According to r2SCAN meta-GGA, the SnGe2(110) surface (Cmcm, No. 63) (8.2 Å film, hydrogen-capped) has a distance between the film's outermost nuclei other than H of 6.957 Å and a shortest distance between two atoms other than H of 2.448 Å.
At the HSE06 hybrid DFT level, the (100) surface of Si (C2/m) (12.0 Å film, hydrogen-capped) shows a distance between the film's outermost nuclei other than H of 10.51 Å and a shortest distance between two atoms other than H of 2.334 Å.
At the r2SCAN meta-GGA level, the 4H-SiC(10-10) surface (8.0 Å film, hydrogen-capped) shows a distance between the film's outermost nuclei other than H of 7.073 Å and a shortest distance between two atoms other than H of 1.871 Å.
At the HSE06 hybrid DFT level, the ordered Sn0.25Si0.75(100) surface (Pmmn, No. 59) (8.1 Å film, hydrogen-capped) shows a distance between the film's outermost nuclei other than H of 6.158 Å and a shortest distance between two atoms other than H of 2.340 Å.
At the r2SCAN meta-GGA level, the ordered Sn0.25Ge0.75(001) surface (Cmcm, No. 63) (8.3 Å film, hydrogen-capped) shows a distance between the film's outermost nuclei other than H of 6.286 Å and a shortest distance between two atoms other than H of 2.438 Å.
According to HSE06 hybrid DFT, the ordered Sn0.5Ge0.25Si0.25(010) surface (P21/m, No. 11) (6.4 Å film, hydrogen-capped) has a distance between the film's outermost nuclei other than H of 4.250 Å and a shortest distance between two atoms other than H of 2.388 Å.
According to r2SCAN meta-GGA, the Ge2Si(101) surface (I41/amd, No. 141) (7.7 Å film, hydrogen-capped) has a distance between the film's outermost nuclei other than H of 6.652 Å and a shortest distance between two atoms other than H of 2.385 Å.
At the HSE06 hybrid DFT level, the GeSi5(010) surface (P21/m, No. 11) (5.8 Å film, hydrogen-capped) shows a distance between the film's outermost nuclei other than H of 3.885 Å and a shortest distance between two atoms other than H of 2.340 Å.
According to r2SCAN meta-GGA, the (010) surface of Sn3Ge2Si (Cm) (8.6 Å film, hydrogen-capped) has a distance between the film's outermost nuclei other than H of 6.503 Å and a shortest distance between two atoms other than H of 2.384 Å.
According to r2SCAN meta-GGA, the (010) surface of SnGe5 (P21/m) (4.1 Å film, hydrogen-capped) has a distance between the film's outermost nuclei other than H of 2.260 Å and a shortest distance between two atoms other than H of 2.422 Å.
At the HSE06 hybrid DFT level, the Ge5Si(10-10) surface (P-62m, No. 189) (11.9 Å film, hydrogen-capped) shows a distance between the film's outermost nuclei other than H of 9.870 Å and a shortest distance between two atoms other than H of 2.374 Å.
According to HSE06 hybrid DFT, the SnGeSi4(100) surface (I-4m2, No. 119) (8.0 Å film, hydrogen-capped) has a distance between the film's outermost nuclei other than H of 6.160 Å and a shortest distance between two atoms other than H of 2.339 Å.
According to r2SCAN meta-GGA, the ordered Sn0.5Ge0.5(10-10) surface (P63mc, No. 186) (15.0 Å film, hydrogen-capped) has a distance between the film's outermost nuclei other than H of 13.62 Å and a shortest distance between two atoms other than H of 2.633 Å.
At the HSE06 hybrid DFT level, the Ge(001) surface (P42/mnm, No. 136) (10.0 Å film, hydrogen-capped) shows a distance between the film's outermost nuclei other than H of 7.540 Å and a shortest distance between two atoms other than H of 2.459 Å.
At the HSE06 hybrid DFT level, the Ge2Si5(100) surface (C2/m, No. 12) (15.7 Å film, hydrogen-capped) shows a distance between the film's outermost nuclei other than H of 14.63 Å and a shortest distance between two atoms other than H of 2.349 Å.
At the r2SCAN meta-GGA level, the ordered Ge0.2Si0.8(101) surface (I41/amd, No. 141) (11.5 Å film, hydrogen-capped) shows a distance between the film's outermost nuclei other than H of 10.86 Å and a shortest distance between two atoms other than H of 2.345 Å.